First-principles data

Calculations on the etch step (*N)2(*NH)Si(SH) + HF(g) → (*N)2(*NH)SiF + H2S(g) (HF replacing SH) on β-Si3N4(0001) surface with 6.0 NH2 groups and 6.0 NH groups per nm² (supercell cross-section 1.50 nm²) with transition-state theory on rev-vdW-DF2//r2SCAN+rVV10 (remark: r2SCAN+rVV10 missed its lab check on barriers) yield a log10 of the rate constant of crossing the barrier in s⁻¹ (from the adsorbed state, 25 °C) of -20.1, a log10 of the rate constant of crossing the barrier in s⁻¹ (from the adsorbed state, 250 °C) of -6.1 and a log10 of the rate constant of crossing the barrier in s⁻¹ (from the adsorbed state, 600 °C) of 1.4.
With transition-state theory on rev-vdW-DF2//r2SCAN+rVV10, we obtain for the reaction SiCl4(g) → SiCl3* + Cl* (dissociative adsorption; SiCl3 goes to the Si rest atom and Cl to the Si adatom) at an adatom and the nearest rest atom (bare Si and bare Si) on clean adatom-reconstructed Si(111)-2×2 (slab area 1.54 nm² per cell) (remark: r2SCAN+rVV10 missed its lab check on barriers; the saddle may be that of another motion; this method's largest rise lies between other states) a log10 of the rate constant of crossing the barrier in s⁻¹ (from the adsorbed state, 800 °C) of 10.7 and a log10 of the rate constant of crossing the barrier in s⁻¹ (from the adsorbed state, 1000 °C) of 10.9.
With transition-state theory on HSE06-D3(BJ)//r2SCAN+rVV10, we obtain for the reaction O-H* + AlMe3 → O-AlMe2* + CH4 (first ligand exchange) on dried amorphous SiO2, with strained, exposed Si and 1.4 free OH per nm² (1.45 nm² cell) (remark: r2SCAN+rVV10 missed its lab check on barriers; one patch of a glass that a learned potential made) a log10 of the rate constant of crossing the barrier in s⁻¹ (from the adsorbed state, 100 °C) of 7.7, a log10 of the rate constant of crossing the barrier in s⁻¹ (from the adsorbed state, 200 °C) of 8.6, a log10 of the rate constant of crossing the barrier in s⁻¹ (from the adsorbed state, 300 °C) of 9.2 and a log10 of the rate constant of crossing the barrier in s⁻¹ (from the adsorbed state, 400 °C) of 9.6.